Q: What does PET-OMAD-S (machine-learned potential) give for GeSiS$_{2}$Se$_{2}$ [No. 1] (P1-ordered, unlike-pair fraction 58%)?
A: The transverse speed of sound in a polycrystal is 1.944 km/s and the elastic Debye temperature is 220.8 K.

Task: estimate the MACE-MPA-0 (machine-learned potential) result for VWO$_{5}$ [No. 107].
Answer: volume 17.5 Å³ per atom

Q: What does PBE give for PbMgO2 [P4/nmm]?
A: The electron effective mass is 0.32 electron masses.

Q: What does PBE+D3(BJ) give for Al2AsBr [Cm] (remark: doubtful)?
A: The density of states within about 0.4 eV of the Fermi level is 0.149 states/eV per atom.

Q: What does LDA give for Au$_{2}$BiGaO$_{4}$ [No. 164] (same cell size and shape as Ag$_{2}$BiGaO$_{4}$)?
A: The theoretical band gap is 0.17 eV.

Task: estimate the PET-MAD-S 1.6 (machine-learned potential) result for Cs$_{2}$Ag$_{2}$TiTe$_{4}$ [No. 132].
Answer: bulk modulus 20 GPa

As measured, unstrained GaSb (cubic, F-43m) has a bulk modulus of 56.35 GPa (298 K).
Task: estimate the LDA result for zinc-blende GaSb [F-43m] (on the lattice of GaBi).
Answer: bulk modulus 34 GPa

Q: What does PBEsol give for ordered Mg$_{0.5}$Zn$_{0.5}$O [No. 166] ((0001) in-plane biaxial strain of -0.75%)?
A: The energy relative to the unstrained cell is 1.191 meV/atom and the mean in-plane stress, positive in tension is -2.676 GPa.